the second transition state in the aqueous cleavage of the Si-H bond of SiH(SiH3)F-H (a cluster model of silicon) by F⁻ (3 further explicit waters, etchant at 1 mol/L, associative path; at this point: Si-H breaks and H transfer) was studied in B3LYP-D4/C-PCM, where its Si-H distance (bond to the leaving group) equals 2.090 Å and its magnitude of the imaginary frequency equals 479 cm-1.
the gas-phase abstraction SiH(N(CH3)2)3 + CH3 → Si(N(CH3)2)3 + CH4 was studied in ωB97X-D3(BJ), where its Si-H distance (reacting bond in the first reactant) equals 1.49 Å, its Si-H Mayer bond order (reacting bond in the first reactant) equals 0.97 and its Hirshfeld charge on the Si in the first reactant equals 0.41 e.
the second transition state in the aqueous oxidation of the Si-H bond of Si(SiH3)F2-H (a cluster model of silicon) by peracetic acid with HF (3 further explicit waters, etchant at 1 mol/L, its parts already together, multistep oxidation; at this point: H-O forms, Si-H breaks, O-O breaks and H transfer) was studied in B3LYP-D4/C-PCM, where its Si-H distance (bond to the leaving group) equals 1.570 Å and its magnitude of the imaginary frequency equals 533 cm-1.